{"compound": "AsNb", "space_group": "I41md", "system": "self-supporting film (orientation (112), thickness 0.68 nm), 6 atomic planes, asymmetric terminations, Nb-terminated upper surface with an ordered array of 3.2 N adatoms per nm², 300 K, current parallel to [1-10]", "method": "r2SCAN", "remark": "not checked against measurements; magnetic here, unlike the bulk, perhaps spuriously; functionals differ widely on its moments; very sensitive to the Fermi level", "width-normalised Sharvin conductance G_Sh/W [G₀/nm]": 0.544, "ballistic conductance normalised to cross-sectional area [×10¹⁵ S/m²]": 0.0620, "ballistic conductance per unit area relative to bulk": 1.10, "conductivity relative to bulk at the same constant relaxation time": 0.284, "percentage of ballistic conductance carried by majority-spin electrons [%]": 72}
{"compound": "NTa", "space_group": "Fm-3m", "system": "self-supporting film (orientation (100), thickness 1.32 nm), 6-layer slab at 300 K, current in the [011] direction", "method": "PBEsol + non-self-consistent spin-orbit coupling on rescaled r²SCAN geometries", "remark": "not checked against measurements", "width-normalised Sharvin conductance G_Sh/W [G₀/nm]": 20.8, "ballistic conductance normalised to cross-sectional area [×10¹⁵ S/m²]": 1.23, "ballistic conductance per unit area relative to bulk": 0.778, "conductivity relative to bulk at the same constant relaxation time": 0.632}
{"compound": "Ti", "space_group": "P63/mmc", "system": "self-supporting film (orientation (0001), thickness 5.1 nm), 22-layer slab at 300 K, current in the [11-20] direction", "method": "PBEsol on rescaled r²SCAN geometries", "remark": "not checked against measurements; functionals differ widely on its moments", "width-normalised Sharvin conductance G_Sh/W [G₀/nm]": 45.4, "ballistic conductance normalised to cross-sectional area [×10¹⁵ S/m²]": 0.698, "ballistic conductance per unit area relative to bulk": 1.07, "conductivity relative to bulk at the same constant relaxation time": 0.939, "max(G_up, G_down)/G_total in the ballistic limit [%]": 50}
{"compound": "Rh", "space_group": "Fm-3m", "system": "self-supporting film (orientation (111), thickness 3.08 nm), 14 atomic planes, ordered array of 8 O adatoms per nm² on the upper surface, at 300 K, current flow in the [10-1] direction", "method": "PBEsol on rescaled r²SCAN geometries", "remark": "not checked against measurements", "ballistic conductance per unit width at E − E_F = -0.2 eV [G₀/nm]": 63.8, "ballistic conductance per unit width at E − E_F = -0.1 eV [G₀/nm]": 63.5, "ballistic conductance per unit width at E − E_F = +0.1 eV [G₀/nm]": 59.6, "ballistic conductance per unit width at E − E_F = +0.2 eV [G₀/nm]": 59.7}
{"compound": "Al2Pt", "space_group": "Fm-3m", "system": "self-supporting film (orientation (110), thickness 0.83 nm), 4-layer slab at 300 K, current in the [1-10] direction", "method": "PBEsol on rescaled r²SCAN geometries", "remark": "not checked against measurements", "ballistic conductance per unit width at E − E_F = -0.2 eV [G₀/nm]": 6.99, "ballistic conductance per unit width at E − E_F = -0.1 eV [G₀/nm]": 7.67, "ballistic conductance per unit width at E − E_F = +0.1 eV [G₀/nm]": 7.45, "ballistic conductance per unit width at E − E_F = +0.2 eV [G₀/nm]": 8.36}
{"compound": "NZr", "space_group": "Fm-3m", "system": "self-supporting film (orientation (100), thickness 2.29 nm), 10-layer slab at 300 K, current in the [001] direction", "method": "r2SCAN", "remark": "not checked against measurements", "ballistic conductance per unit width at E − E_F = -0.2 eV [G₀/nm]": 26.9, "ballistic conductance per unit width at E − E_F = -0.1 eV [G₀/nm]": 27.6, "ballistic conductance per unit width at E − E_F = +0.1 eV [G₀/nm]": 29.3, "ballistic conductance per unit width at E − E_F = +0.2 eV [G₀/nm]": 29.2}
{"compound": "Al2Sc", "space_group": "Fd-3m", "system": "self-supporting film (orientation (100), thickness 1.07 nm), 11 layers, Al on both surfaces, 300 K, current ∥ more conductive in-plane <110>", "method": "r2SCAN", "remark": "not checked against measurements", "width-normalised Sharvin conductance G_Sh/W [G₀/nm]": 4.74, "ballistic conductance normalised to cross-sectional area [×10¹⁵ S/m²]": 0.343, "ballistic conductance per unit area relative to bulk": 0.630, "conductivity relative to bulk at the same constant relaxation time": 0.373}
{"compound": "AlOs", "space_group": "Pm-3m", "system": "self-supporting film (orientation (111), thickness 0.78 nm), 9 atomic layers, Al-terminated on both sides, T = 300 K, transport along [1-21]", "method": "r2SCAN", "remark": "not checked against measurements", "width-normalised Sharvin conductance G_Sh/W [G₀/nm]": 7.78, "ballistic conductance normalised to cross-sectional area [×10¹⁵ S/m²]": 0.774, "ballistic conductance per unit area relative to bulk": 0.567, "conductivity relative to bulk at the same constant relaxation time": 0.266}